First-principles data

We ran r2SCAN+rVV10 on the (101) surface of In2AlN3 (Imm2) (remark: may be polar) and found that its surface energy is 2.49 J m⁻².